First-principles data

With LAK, we obtain for the (010) surface of SnSiO4 (space group Cmmm) (12.9 Å film) (remark: doubtful: it includes the strain energy of another functional's geometry) a surface energy γ of 1.44 J m⁻².

With DFT-LDA, we obtain for the (001) surface of monoclinic Cu2Ni3Sn2 (space group C2/m) (9.7 Å film) (remark: doubtful: it includes the strain energy of another functional's geometry) a surface energy γ of 1.62 J m⁻².

Calculations on the (010) surface of HfVO4 (space group Pc) (14.8 Å film) with PW91 (remark: doubtful: it includes the strain energy of another functional's geometry) yield a surface energy γ of 1.30 J m⁻².

With GGA-PBE, we obtain for the (001) surface of orthorhombic Ta2NbC3 (space group Immm) (19.0 Å film) a surface energy γ of 3.29 J m⁻².

With MACE-MPA-0 (machine-learned potential), we obtain for the (100) surface of h-TiAl2 (7.9 Å film) a surface energy γ of 1.69 J m⁻².

With SevenNet-0 (machine-learned potential), we obtain for the (11-20) surface of rhombohedral InAlPAs (space group R3m) (4.1 Å film) a surface energy γ of 0.47 J m⁻².

With GGA-PBEsol, we obtain for the (11-20) surface of hexagonal SrIn2P2 (space group P63/mmc) (8.2 Å film) a surface energy γ of 0.81 J m⁻².

With r²SCAN, we obtain for the (111) surface of fcc scandium (5.4 Å film) a surface energy γ of 1.23 J m⁻².

With GGA-PBE, we obtain for the (010) surface of monoclinic In2GaAlAs4 (space group Cm) (10.5 Å film) a surface energy γ of 0.51 J m⁻².

With rigid-ion Morse (force field), we obtain for the (010) surface of orthorhombic MgZn2O3 (space group Imm2) (9.7 Å film) a surface energy γ of 1.28 J m⁻².

With r²SCAN, we obtain for the (001) surface of monoclinic HfO2 (space group P21/c) (7.9 Å film) a surface energy γ of 1.60 J m⁻².

Calculations on the (111) surface of cubic Mg3Cd (space group Pm-3m) (12.5 Å film) with DFT-LDA yield a surface energy γ of 0.64 J m⁻².

With MS2, we obtain for the (010) surface of orthorhombic dizinc stannate (space group Pbam) (14.6 Å film) (remark: doubtful: it includes the strain energy of another functional's geometry) a surface energy γ of 0.54 J m⁻².

With PET-OMat-S (machine-learned potential), we obtain for the (001) surface of cubic NiAsSe (space group P213) (11.8 Å film) a surface energy γ of 0.44 J m⁻².

With PET-MAD-S 1.6+D3(BJ) (machine-learned potential), we obtain for the (10-10) surface of 6H-zinc(II) sulfide (4.4 Å film) a surface energy γ of 1.08 J m⁻².

With GGA-PBE, we obtain for the (001) surface of C11b tungsten silicide (15.6 Å film) (remark: doubtful: it includes the strain energy of another functional's geometry) a surface energy γ of 2.52 J m⁻².

Calculations on the (11-20) surface of rhombohedral GaBSb2 (space group R3m) (6.1 Å film) with MACE-MPA-0 (machine-learned potential) yield a surface energy γ of 0.25 J m⁻².

With MACE-MPA-0 (machine-learned potential), we obtain for the (11-20) surface of LiNbO3-type magnesium metasilicate (7.3 Å film) a surface energy γ of 0.84 J m⁻².

Calculations on the (0001) surface of tellurium-I (5.9 Å film) with GGA-PBEsol (remark: doubtful: it includes the strain energy of another functional's geometry) yield a surface energy γ of 0.26 J m⁻².

With PET-OMat-S (machine-learned potential), we obtain for the (11-20) surface of anti-CdI2-type ditantalum carbide (6.2 Å film) a surface energy γ of 3.31 J m⁻².

Calculations on the (11-20) surface of rhombohedral Sr2Cl2BrI (space group R3m) (9.6 Å film) with revPBE+D3 yield a surface energy γ of 0.37 J m⁻².

Calculations on the (001) surface of monoclinic AgAsO2 (space group C2) (12.6 Å film) with SevenNet-l3i5+D3(BJ) (machine-learned potential) yield a surface energy γ of 0.50 J m⁻².

Calculations on the (110) surface of fluorite-type PtAl2 (space group Fm-3m) (10.4 Å film) with MACE-MPA-0 (machine-learned potential) yield a surface energy γ of 1.15 J m⁻².

With GGA-PBEsol, we obtain for the (11-20) surface of GeSiCSn (space group P3m1) (3.7 Å film) a surface energy γ of 0.84 J m⁻².